ferroelectric LiNbO3 (space group R3c), interstitial Ar by DFT-r2SCAN (remark: the guest may have taken a host atom's site) → Bader charge on Ar for defect charge state q = +4 0.00 e, Bader charge on Ar for defect charge state q = +3 -0.01 e, Bader charge on Ar for defect charge state q = +2 -0.02 e, Bader charge on Ar for defect charge state q = 0 -0.04 e
bixbyite scandium oxide, Ar at an interstitial site (Ar_i) by DFT-r2SCAN (remark: the guest may have taken a host atom's site) → Bader charge on Ar for defect charge state q = +2 -0.04 e